RbCd2BO3F2 (R32, No. 155) | DFT-PBE | formation energy from the elements -1.96 eV/atom
Sb2GaAs3 (I-4m2, No. 119) | DFT-PBEsol | average DOS within approximately ±0.2 eV of the Fermi level 0.295 states/eV per atom
SiC (P-6m2), -1% uniaxial strain along [1-100] | GW (G₀W₀@PBEsol) | theoretical lowest direct bandgap 2.718 eV; vs lab value: unstrained SiC (cubic, F-43m): smallest direct gap = 6.0 eV (300 K)
Hg2B (P42/mnm) | DFT-PBE | formation energy from the elements 0.82 eV/atom
Ba2SrCaTi4O12 (I4/mmm, No. 139), +2% biaxial strain in the (110) plane | PBE0 | theoretical VBM–CBM gap 4.03 eV
Hf5C5O2 (C2/m, No. 12) | MACE-MPA-0 (machine-learned potential) | formation energy from the elements -1.31 eV/atom
platinum silicide (Pt2Si3) (P6_3/mmc, No. 194), +0.8% biaxial strain in the (0001) plane | PET-MAD-S 1.6 (machine-learned potential) (remark: without LO-TO splitting) | maximum zone-center phonon frequency (no LO-TO splitting) 331 cm-1
Si5C (I-4m2, No. 119), +2% uniaxial strain along [001] | revTPSS | theoretical VBM–CBM gap 0.00 eV
lead calcium hafnium oxide (PbCaHf2O6) (P4/mmm, No. 123) | DFT-PBE | average volume per atom 14.1 Å3/atom
titanium tin sulfide (TiSnS4) (P-3m1, No. 164), -1.6% biaxial strain in the (0001) plane | PBE+D3(BJ) | strain energy E_s 5.863 meV atom⁻¹ | half-trace of the in-plane stress tensor (compression negative) -2.818 GPa
lead cadmium telluride (PbCdTe2) (R3m, No. 160) | r2SCAN+D3(BJ) | theoretical lowest direct bandgap 0.972 eV
lithium aluminum selenide (LiAlSe2) (R3m, No. 160) | LAK | electron effective mass 0.22 mₑ
Sc2GeSiO7 (Cm, No. 8) | DFT-PBEsol | density 3.838 g cm⁻³ | average nearest-neighbor distance 1.752 Å | unit-cell parameter a 6.463 Å | b-axis length 8.605 Å | cell parameter along the c axis 4.821 Å | β (conventional cell) 102.4 °
Sr2TiSnO6 (Amm2) | DFT-PBEsol (remark: doubtful) | electron effective mass 1.29 mₑ
NiClI (R3m, No. 160) | DFT (r2SCAN) | largest atomic spin magnetic moment 1.490 μ_B
zirconium cobalt arsenide (ZrCoAs) (F-43m, No. 216) | DFT-PBE | density 7.509 g cm⁻³ | average nearest-neighbor distance 2.528 Å | unit-cell parameter a 5.839 Å | average of the 4 shortest interatomic distances from the As site 2.528 Å
TiTaC2 (R-3m) | DFT-PBE | formation energy from the elements -0.82 eV/atom
palladium gold copper silicide (Pd2Au3Cu2Si3) (P2/m, No. 10), +1.6% uniaxial strain along [010] | DFT-PBEsol | average volume per atom 15.2 Å3/atom
La-Sn compound La5Sn3 (P6_3/mcm, No. 193), +2% biaxial strain in the (10-10) plane | DFT-PBEsol | cell parameter along the c axis 6.947 Å | density 6.486 g cm⁻³ | average nearest-neighbor distance 3.264 Å | shortest Sn nearest-neighbour distance 3.207 Å | distance from tin to the furthest atom in its first coordination sphere 4.079 Å | relative change in the (10-10) interplanar spacing -1.471 %
PtPd3Ge4 (Pm) | MACE-MPA-0 (machine-learned potential) | average volume per atom 16.6 Å3/atom
Ru-Cu-Ti compound RuCuTi2 (P4/mmm, No. 123) | DFT-PBEsol | average volume per atom 14.0 Å3/atom
Ni2GeSi (P2_1/m, No. 11), -0.8% biaxial strain in the (100) plane | RPBE (remark: doubtful) | strain energy E_s 0.819 meV atom⁻¹
Zr3Hf3N8 (R-3m) | BLYP | hole conductivity effective mass (directional harmonic mean) 0.652 mₑ
CdHgSSe (R3m, No. 160), -1.5% uniaxial strain along [0001], other dimensions held | Stillinger-Weber (force field) | wavenumber of the lowest-lying optical phonon at the Brillouin zone centre (negative if imaginary) 65.18 cm-1